| crystal | space group | case | method | remark | result |
|---|---|---|---|---|---|
| TaHf4C5 | I4/m, #87 | neutral C vacancy (next to 5 Hf and 1 Ta), 30-atom supercell, referenced to the pure elements | PBEsol | - | formation energy E_f 1.19 eV |
| Al4Cu | Immm, #71 | - | LDA | - | electronic density of states near the Fermi level (within about 0.2 eV) 0.387 states/eV per atom |
| ordered Mg0.375Zn0.625O | Pm, #6 | Ga at the Zn position (site 5 of 5), x_Ga = 20% | LDA | - | a 5.575 Å; cell length b 3.239 Å; lattice constant c 10.30 Å; ⟨d⟩ from the doped site to its 4 NNs 1.904 Å; change in average atomic volume 1.955 % |
| In2NAs | P3m1, #156 | (11-20)-oriented surface, 5.8 Å thick | PBE+D3(BJ) | - | ionisation energy 4.92 eV |
| TaN | P-3m1 | neutral O interstitial, 36-atom cell, N-rich | PBEsol | - | formation energy E_f 1.79 eV |
| rutile TiO2 | - | In at the Ti position, x_In = 25% | PBEsol | - | a 4.675 Å; lattice constant c 3.041 Å; ⟨d⟩ from the doped site to its 6 NNs 2.130 Å; change in average atomic volume 6.999 % |
| Ga5AlN3P3 | P3m1 | neutral Ga vacancy (site 5 of 5), 48-atom cell | PBE+D3(BJ) | doubtful | net spin magnetization integrated over the cell 0.000 μ_B; largest on-site spin moment 0.000 μ_B |
| SnTiO4 | Pmn21, #31 | (1 0 0)-oriented surface, 6.2 Å thick | PBEsol | - | mean nearest-neighbor separation 1.875 Å; height difference between the highest and lowest nuclei in the film 5.157 Å; shortest interatomic distance 1.780 Å |
| WNb2CN2 | Amm2, #38 | (0 1 0)-oriented surface, 8.8 Å thick | PBE | - | work function Φ 4.23 eV |
| Si7C5Ge2 | P1, #1 | neutral Si vacancy (site 7 of 7), 28-atom supercell, referenced to the pure elements | PBE | - | formation energy E_f 0.23 eV |
| FeLaSi | P4/nmm, #129 | (1 0 0)-oriented surface, 6.1 Å thick | PBEsol | - | mean nearest-neighbor separation 2.451 Å; height difference between the highest and lowest nuclei in the film 4.446 Å; shortest interatomic distance 2.264 Å |
| fcc Pd | - | (1 1 1)-oriented surface, 4.5 Å thick | PBEsol | - | mean nearest-neighbor separation 2.741 Å; height difference between the highest and lowest nuclei in the film 2.255 Å; shortest interatomic distance 2.741 Å |
| Ti2CGe MAX phase | - | neutral Ge vacancy, 32-atom supercell, referenced to the pure elements | PET-OMAD-S (machine-learned potential) | - | formation energy E_f 2.44 eV |
| Au2SiP2 | Cmcm, #63 | - | PBE | - | electronic density of states near the Fermi level (within about 0.4 eV) 0.320 states/eV per atom |
| SnPtS4 | Imma | neutral O interstitial, 24-atom cell | vdW-DF-C09 | - | theoretical largest eigenvalue gap in the neighborhood of the Fermi level 0.531 eV; theoretical energy gap between occupied and unoccupied states 0.531 eV |
| ordered Ga0.375Al0.625Sb0.375As0.625 | Cm, #8 | - | PBEsol | doubtful: it includes the strain energy of another functional's geometry | formation enthalpy -0.26 eV/atom |
| GeSiO4 | P21 | (001) surface, 14.1 Å film | PBE+D3 | - | ionisation energy 8.02 eV |
| B2 NiAl | Pm-3m, #221 | (1 1 0)-oriented surface, 4.1 Å thick | r2SCAN | doubtful: it includes the strain energy of another functional's geometry | specific surface energy 1.84 J m⁻² |
| FeCo | P21/m, #11 | (0 1 0)-oriented surface, 10.0 Å thick | PBE | - | specific surface energy 2.31 J m⁻² |
| ordered Sn0.25Ge0.75 | P3m1, #156 | (11-20)-oriented surface, 4.2-Å-thick slab passivated with hydrogen | PBE | - | ionisation energy 5.34 eV |
| FeLi2Cl4 | Cmmm, #65 | - | PBE | doubtful | electronic density of states near the Fermi level (within about 0.4 eV) 0.490 states/eV per atom; degree of spin polarisation around EF -100 % |
| Sn2Mn3Ta3 | P-6m2, #187 | - | PET-OMat-S (machine-learned potential) | - | shear modulus (VRH average) 39.59 GPa; isotropic Young's modulus in the Voigt–Reuss–Hill (VRH) scheme 106.6 GPa; C11 177.8 GPa; C12 102.5 GPa; C13 67.24 GPa; C33 214.4 GPa |
| PtZrS2Se2 | P3m1, #156 | neutral Se on the Pt site, 24-atom supercell, referenced to the pure elements | LDA | doubtful: it includes the strain energy of another functional's geometry | formation energy E_f 1.59 eV |
| WNb3S4Te4 | R3m, #160 | - | r2SCAN+D3(BJ)-ATM | doubtful: it includes the strain energy of another functional's geometry | energy relative to the composition-weighted average of WSTe and NbSTe in their R3m forms -2.870 meV atom⁻¹ |